Computed values

With HSE06, we obtain for the point defect H(i) in orthorhombic BaTiO3 (remark: further charges may be stable; By its imaginary polar vibration the perfect crystal would distort at 0 K, and these numbers are for the undistorted form) a charge-state transition level (+/0) referenced to the VBM of 3.33 eV and a charge-state transition level (+/0) under the CBM of 0.59 eV.